Compound	Space group	System	Theory	Remark	Result	experimental value
CsMnI₃ (cesium manganese iodide)	P6₃/mmc	Cs-site Sr (SrCs), substituted fraction x = 1/6	PBE	-	mean distance from the doped site to its 12 nearest neighbours 4.083 Å; change in volume per atom 0.213 %	-
B₂SbAs	P-4m2	-	PBE	-	volume 16.1 Å³ per atom	-
Al₄Cu	Immm	(110) surface plane, 9.0 Å thick film	PET-MAD-S 1.6 (machine-learned potential)	-	surface energy 0.99 J/m²	-
willemite-II silicon nitride	-	Si-site Ga (GaSi), substituted fraction x = 1/12	PBE	-	largest spin moment on one atom 0.071 μB	-
NbTaC₂	P-6m2	(11-20) surface plane, 5.6 Å thick film	PET-MAD-S 1.6 (machine-learned potential)	-	surface energy 2.63 J/m²	-
B1 zinc(II) oxide	-	(001) surface plane, 19.2 Å thick film	PBE	-	calculated smallest direct gap 2.305 eV	bulk ZnO (P63mc): band gap 3.4 eV (298 K)
ReMoS₂Se₂	P1	neutral interstitial Mo (Moᵢ), simulation box of 24 atoms	PBE+D3(BJ)	doubtful: the cells may differ in a second way, such as a distortion that only some of them made, so their differences needn't come from the stated change	density of states within about 0.4 eV of the Fermi level 0.445 states/eV per atom	-
TaTiC₂	R-3m	C-site Cl (ClC), substituted fraction x = 1/14	PBEsol	doubtful: it includes the strain energy of another functional's geometry	substitution energy 1.76 eV	-
BaSrTi₂O₆ (BST50)	R3m	-	PBE	-	highest zone-centre vibration of the computed cell 776.0 cm⁻¹	-
SiSeS	-	2D slab	PET-OMAD-S (machine-learned potential)	-	energy of formation -0.54 eV per atom	-
Ga₃P₂Sb	P3m1	Ga-site Zn (ZnGa) (next to 4 P), x_Zn = 16.7%	PBEsol	-	density of states within about 0.4 eV of the Fermi level 0.166 states/eV per atom	-
GaIn₃N₄	Cm	(010) surface plane, 3.4 Å thick film	HSEsol	-	ionization potential 6.11 eV	-